| Compound | Space group | System | Method | Remark | Result |
|---|---|---|---|---|---|
| Cu₂Au₂InSb (copper gold indium antimonide) | Imm2, no. 44 | - | PET-MAD-S 1.6 (machine-learned potential) | - | maximum zone-centre phonon frequency ω_max of the modelled cell 231.8 cm^-1 |
| YGaSe₂ (yttrium gallium selenide) | R3m, no. 160 | - | r2SCAN | - | Hill shear modulus 22.69 GPa; Hill-averaged Young's modulus 57.02 GPa; ν (Hill average) 0.257; polycrystalline longitudinal elastic wave velocity vl 3.727 km s⁻¹; transverse sound velocity vt of the polycrystalline aggregate 2.133 km s⁻¹; Debye temperature from elastic constants 237.1 K |
| CaLa2SbN | P4/mmm | neutral N vacancy, 40-atom cell, from the pure elements | PBEsol | - | defect formation energy 3.64 eV |
| InAsS | P2₁/m, no. 11 | Te at the As position, 1 out of 8 | r2SCAN-L | doubtful: it includes the strain energy of another functional's geometry | ΔE_sub 0.36 eV |
| intermetallic Zr₃Ti₂Pt₃ | P6₃/mcm, no. 193 | neutral Zr on the Pt site, relative to the pure elements, supercell of 32 atoms | HSE06 | doubtful: it includes the strain energy of another functional's geometry | defect formation energy 3.92 eV |
| Zr7C3N4 | C2/m | - | r2SCAN | - | DOS near EF (about ±0.4 eV) 0.252 states/eV per atom |
| BaSrCa₂Bi₂S | Fmm2, no. 42 | - | HSE06 | - | calculated VBM–CBM gap 1.19 eV |
| CdSnZn₂Te₄ (cadmium tin zinc telluride) | I-4, no. 82 | In at the Cd position, 1 out of 4 | r2SCAN | doubtful | ΔE_sub 0.80 eV |
| K₂N₂F | C2/m, no. 12 | - | r2SCAN | - | E_f -1.25 eV atom⁻¹ |
| intermetallic Ba₃Ga₂Al₃ | P6₃/mmc, no. 194 | - | rev-vdW-DF2 | - | DOS near EF (about ±0.4 eV) 0.468 states/eV per atom |
| HfZr3Sb2As2 | P3m1 | neutral Zr vacancy (site 3 of 3), 32-atom cell | optB86b-vdW | - | DOS near EF (about ±0.4 eV) 0.454 states/eV per atom |
| Pb8S5Se3 | Cm | Sb substituting for Se (site 3 of 3), 16.7% Sb | LDA | doubtful | total spin moment ms of the cell 0.133 μ_B; largest atomic spin magnetic moment 0.049 μ_B |
| Sc₂CoSiGe(010) slab | C2/m, no. 12 | film 3.9 angstroms in thickness | r2SCAN | - | nearest-neighbor distance averaged over all atoms 2.410 Å; slab thickness d between the centres of the outermost atoms 2.540 Å; minimum nearest-neighbour distance 2.238 Å |
| C₃N₂H₄I | C2/m, no. 12 | two-dimensional (2D) nanosheet, 1L | LDA | - | direction-averaged hole mass mh (harmonic mean) 8.890 m₀ |
| BaLa4 | I4/mmm | - | r2SCAN | - | E_f 0.07 eV atom⁻¹ |
| Ba2N2At | C2/c | (010) surface, 8.8 Å film | PBEsol | - | surface formation energy 0.43 J m⁻² |
| intermetallic MoPt₆Ni₅ | Cmmm, no. 65 | Fe at the Pt position (next to 2 Mo, 6 Ni and 4 Pt), 1 out of 18 | PBEsol | - | unit-cell edge length a 3.785 Å; b lattice parameter 11.36 Å; lattice constant c 7.301 Å; doped-site bond distance d_avg, averaged over the 12 nearest neighbours 2.595 Å; volume change per atom -0.701 % |
| MgZn₃W₄O₁₆ (magnesium zinc tungsten oxide) | P2, no. 3 | S at the O position (site 8 of 8), 1 out of 32 | PBEsol | - | ΔE_sub 3.56 eV |
| YGa₃Cu₄O₈ (yttrium gallium copper oxide) | C2/m, no. 12 | - | GW (G₀W₀@PBEsol) | - | calculated VBM–CBM gap 2.04 eV |
| Mo₃S₃I | R-3, no. 148 | - | r2SCAN-L | - | DOS near EF (about ±0.4 eV) 0.601 states/eV per atom |
| intermetallic Nb₂WMo(110) slab | Fm-3m, no. 225 | film 9.0 angstroms in thickness | r2SCAN | - | DOS near EF (about ±0.2 eV) 0.854 states/eV per atom |
| intermetallic LaAuGa₅ | P4/mmm, no. 123 | neutral missing Au atom, 28-atom supercell | HSE06 | - | DOS near EF (about ±0.4 eV) 0.341 states/eV per atom |
| intermetallic Pt₄Ag(001) slab | C2/m, no. 12 | film 6.0 angstroms in thickness | r2SCAN | - | work function φ 6.02 eV |
| IrCo2 | P-6m2 | (11-20) surface, 5.2 Å film | PBEsol | not the ground state | surface formation energy 3.02 J m⁻² |
| LiH₄AsCO₃ | P2₁/c, no. 14 | - | PBEsol | doubtful: it includes the strain energy of another functional's geometry | E_f -0.91 eV atom⁻¹ |
| intermetallic TiRh₂(010) slab | Pnma, no. 62 | film 8.2 angstroms in thickness | r2SCAN+SOC | doubtful: it includes the strain energy of another functional's geometry | surface formation energy 2.37 J m⁻² |
| KZrSe₂F | P2₁/m, no. 11 | - | PBEsol | - | volume per atom 24.8 Å^3/atom |
| InAl₅As₅Sb | Pm, no. 6 | Se at the As position (site 2 of 5), 1 out of 20 | MACE-MPA-0 (machine-learned potential) | - | ΔE_sub -0.38 eV |
| intermetallic Zr₂InAl(100) slab | I-4m2, no. 119 | film 6.2 angstroms in thickness | HSE12s | doubtful: it includes the strain energy of another functional's geometry | surface formation energy 1.76 J m⁻² |
| Y₃Sb₂Te | P-3m1, no. 164 | - | r2SCAN | - | unit-cell edge length a 4.384 Å; lattice constant c 10.74 Å; calculated density 5.925 g cm⁻³; nearest-neighbor distance averaged over all atoms 3.070 Å; minimum nearest-neighbour distance 3.038 Å |
| intermetallic Ni₂CuIn | I4/mmm, no. 139 | - | PBEsol | - | E_f -0.10 eV atom⁻¹ |
| VZrCN | R-3m, no. 166 | - | vdW-DF3-opt2 | - | DOS near EF (about ±0.4 eV) 0.489 states/eV per atom |